DFT results

AlIn2GaAs2P2 (space group Cmm2); PET-OMat-S+D3(BJ) (machine-learned potential); mixing energy relative to AlIn2GaAs4 and AlIn2GaP4 in the P-42m structure: 6.670 meV per atom
AlIn2GaAsP3 (space group Cm); r2SCAN; mixing energy relative to AlIn2GaAs4 and AlIn2GaP4 in the P-42m structure: 4.966 meV per atom